Computed values

Compound	Space group	Case	Functional	Remark	Result
RuAl (ruthenium monoaluminide)	Pm-3m, No. 221	free-standing 0.78 nm thick (111) film, 9 atomic layers, both faces Al-terminated, with 6.5 N atoms/nm² adsorbed in an ordered layer on the top face, 300 K, current along [1-21]	PBEsol on rescaled r2SCAN geometries	not checked against measurements	ballistic conductance per unit width for a Fermi level shift of -0.2 eV 5.90 G₀/nm; ballistic conductance per unit width for a Fermi level shift of -0.1 eV 5.08 G₀/nm; ballistic conductance per unit width for a Fermi level shift of +0.1 eV 4.02 G₀/nm; ballistic conductance per unit width for a Fermi level shift of +0.2 eV 4.35 G₀/nm
Mo2OsB2 (molybdenum osmium boride)	Pnnm, No. 58	r2SCAN structure, axes c < a < b	DFT-HSE06	-	Fermi velocity averaged over the Fermi surface 4.30 ×10⁵ m/s
GaN (gallium(III) nitride)	-	pair made of aluminum replacing gallium and a nitrogen self-interstitial, charge +2, spin 1/2, about C1 symmetry, nucleus: Ga with 4 N at 1.89 to 2.06 Å, 2.84 Å from the atom with the most spin	PBEsol on HSE06 geometries	the isotropic part lacks core polarization	Fermi contact term for ⁶⁹Ga 117 MHz; Ga-69 dipolar hyperfine constant A_dip (A∥ = A_iso + 2A_dip) 25.7 MHz
a-GaZnO (Ga:Zn = 1:5)	-	O atom (of a hydroxyl; neighbours Zn at 1.94 Å (which has 4 O), Zn at 2.05 Å (4 O), Zn at 2.07 Å (4 O); H at 1.003 Å; 1.0 Å from the defect) at interstitial H (charge +1; as a hydroxyl; nearest metals Zn at 2.4 Å, Zn at 2.4 Å, Zn at 2.6 Å, Zn at 2.8 Å and Zn at 2.8 Å)	DFT-r2SCAN	such values missed their lab check; a learned potential made the glass; includes a lasting rearrangement of the glass	nuclear quadrupole coupling constant C_Q of ¹⁷O -4.32 MHz; EFG asymmetry parameter η 0.58
regular-density glassy SiO2 (structure created by bond switching)	-	reaction Si-O + NH3 → Si-NH2 + H-O of one molecule with one Si-O bond, at one 1.62 Å bond picked as typical, with the attacked Si bonded to 4 O, and the leaving O to 2 Si at an angle of 157° to the bond	PBE0-D3(BJ) on r2SCAN+rVV10 geometries	the glass is a bond-switching model	calculated band gap at Γ of the host cell before the molecule is added 8.31 eV; calculated Γ-point electronic gap of the cell in the initial state (molecule in place, not yet reacted) 6.76 eV; calculated E_g (Γ point, TS) 7.00 eV; calculated E_g (supercell, Γ, product state) 6.80 eV
ZnF2(110) surface	-	reaction Zn* + 2 F* + HCl(g) → Zn vacancy + ZnFCl(g) + HF(g) at a top Zn atom (originally bonded to 5 F), 1.65 nm² cell	RPBE//r2SCAN+rVV10	r2SCAN+rVV10 missed its lab check on which materials etch	overall reaction energy per atom removed 1.20 eV
interstitial H near the Si4O5N2/Si(001) interface	-	8.2 Å into the Si from interface 2, bonded to 2 Si at charge +1, bonded to 1 Si at charge -1	HISS	one site in one model; the same calculation in HSE06 missed its lab check	thermodynamic transition level ε(+1/-1) relative to the Si valence band maximum 1.11 eV
an In vacancy near the interface of amorphous Al2O3 on amorphous In3GaZn2O8	-	2.3 Å into the amorphous In3GaZn2O8 from interface 1	DFT-r2SCAN	one site in one model; the glass itself may hold the carrier; the defect moves or rebonds away from this site; the same calculation in HSE06 missed its lab check	(+1/0) charge transition level above the VBM of amorphous In3GaZn2O8 0.36 eV
reaction Co(CH3CH(CH2)NC(CH3)NCH(CH3)CH3)(iPr-amd)* → Co(iPr-amd)* + CH3CH(CH2)NC(CH3)NCH(CH3)CH3* on Co(0001)	-	iPr-amd: N,N'-diisopropylacetamidinate	harmonic transition-state theory on r2SCAN+rVV10//rev-vdW-DF2	the same calculation in rev-vdW-DF2 missed its lab check on barriers; its magnetic state may differ from rev-vdW-DF2's; the barrier may be far too high, as the path may not begin at the reactant's lowest pose; no saddle was found on the path	log10 of the rate constant of the forward reaction in s⁻¹ at 200 °C 0.9; log10 of the rate constant of the forward reaction in s⁻¹ at 300 °C 3.3; log10 of the rate constant of the forward reaction in s⁻¹ at 400 °C 5.0; log10 of the backward rate constant in site⁻¹ s⁻¹ at 300 °C and unit coverages -0.5
elementary step MoO2Cl2* → MoOCl2* + O* on B-covered Mo(110) with 23.2 preadsorbed B atoms per nm²	-	1.12 nm² cell	harmonic transition-state theory on r2SCAN+rVV10//rev-vdW-DF2	the same calculation in rev-vdW-DF2 missed its lab check on clean surfaces' barriers; may be too fast, as any rise to the separated fragments isn't counted	log10 of the rate constant of the forward reaction in s⁻¹ at 200 °C 7.7; log10 of the rate constant of the forward reaction in s⁻¹ at 300 °C 8.5; log10 of the rate constant of the forward reaction in s⁻¹ at 400 °C 9.1; reactive sticking coefficient at 300 °C (log10) 0.0
yttrium-doped penta-PdSe2 monolayer, yttrium on the palladium site, free-standing	-	-	DFT-HSE06	such sites, shapes and spins missed their lab check	total magnetic moment (spin only) in charge state +1 0.0 μ_B; nearest-neighbor Y–Se distance in charge state +1 2.76 Å; Bader charge on Y (q = +1) 1.94 e; total magnetic moment (spin only) in charge state 0 1 μ_B; nearest-neighbor Y–Se distance in charge state 0 2.70 Å; Bader charge on Y (q = 0) 1.94 e
amorphous InGaZnO4 with a low mass density of 4.75 g cm⁻³	-	O atom (bonded to 2 In and 1 Ga; 3.90 Å from the defect) at interstitial H (charge +1; as a hydroxyl; nearest metals Ga at 2.4 Å, In at 2.7 Å, Ga at 3.3 Å, Zn at 3.5 Å and Ga at 3.7 Å)	HSE06 on r2SCAN geometries	such values missed their lab check; a learned potential made the glass	nuclear quadrupole coupling constant C_Q of ¹⁷O 5.97 MHz
otherwise H-covered Si(001)-2×1	-	band of the bend of SiH bonded to two Si (mixed with the bend of H bonded to two Si; the lower in wavenumber of 2 such; one mode per cell) at the reacting site after the step Cl* + H* → HCl(g) (with both atoms from the first of two neighbouring top atoms that aren't dimerised (SiH-Cl and SiH-H); each site atom also has an outer H), 2.4 nm² cell	DFT-PBEsol	not checked against measurements; the product may have lower forms; rough, from few k-points	IR intensity per cell summed over both in-plane directions 240 km/mol
slab model of the orthorhombic Pca21 HfO2 (110) surface (free-standing, 8 cation layers)	-	polar axis c, in-plane lattice relaxed, with areas as cut, bare	HSE06 on r2SCAN+rVV10 geometries	not checked against measurements; the k-mesh can miss a band edge	E_vac − E_VBM averaged over both surfaces 6.66 eV; average electron affinity (EA) of the top and bottom surfaces 1.44 eV; calculated band gap E_g (counting any surface states) 5.21 eV
gas-phase dissociation InMe(PH3) → In(PH3) + CH3	-	-	CCSD(T)//ωB97X-D3(BJ)	not checked against measurements	D_0 2.30 eV
the aqueous equilibrium [Ni(H2O)6]²⁺ + H2PO2⁻ ⇌ [Ni(H2PO2)(H2O)5]⁺ + H2O	-	ligand, in any protonation state: hypophosphite	ωB97M-V/SMD//B3LYP-D4 with 12 explicit outer waters	this method missed its lab check; the method's mean absolute error on like measurements is 1.8 log units	log stability constant (log₁₀ K) at 25 °C 2.7; Δ_rG⦵(25 °C) -15.3 kJ mol⁻¹